According to r²SCAN+rVV10, ScInS3 (space group No. 141) has a volume of 23 Å³ per atom.